Calculated properties

DFT-PBEsol run on Hf₂ZrSnO₈ [No. 111] finished: volume = 11.0 Å3/atom
DFT-PBEsol run on MnRu₅Si₄ [No. 123] (remark: not the ground state; without LO-TO splitting) finished: maximum zone-center phonon frequency (no LO-TO splitting) = 464 1/cm
LDA (VWN) run on RbCrSe2 [R-3m] finished: maximum atom-resolved spin moment = 2.889 μB
DFT-r2SCAN run on Th4N2Bi2SO [C222] finished: lattice parameter along the a axis = 5.952 Å, cell length b = 13.26 Å, c-axis length = 5.953 Å, calculated density = 10.05 g/cm³, mean nearest-neighbour (NN) spacing = 2.628 Å